Calculated properties

When HfTiSn2O8 in Imm2, No. 44 is calculated with MACE-MPA-0+D3(BJ) (machine-learned potential), the Voigt–Reuss–Hill shear modulus is 89.84 GPa, the isotropic Young's modulus in the Voigt–Reuss–Hill (VRH) scheme is 233.8 GPa, the largest normal-mode wavenumber at the simulation cell's Brillouin-zone center is 762.4 cm⁻¹, the mixing energy relative to HfTi3O8 and HfSn3O8 in the Immm structure is 22.38 meV/atom, the Voigt-Reuss-Hill Poisson ratio ν_VRH is 0.301 and the longitudinal wave speed cL in a polycrystal is 6.796 km/s.
When Pb4TeSe3 in Pm-3m, No. 221 is calculated with PET-OMat-S (machine-learned potential), the mean atomic volume is 31 Å3/atom.
When neutral H in an interstitial position (H_i) in Mg4AlNbO8 in I-4, No. 82 (supercell size: 28 atoms, reference: pure elements) is calculated with PBEsol (remark: doubtful: it includes the strain energy of another functional's geometry), the formation energy E_f is 1.4 eV.
We ran vdW-DF-cx on a (11-20)-oriented ScAlN2 surface in R3m, No. 160 (thickness t = 6.5 Å) (remark: doubtful: it includes the strain energy of another functional's geometry) and found that its surface energy is 1.9 J/m2.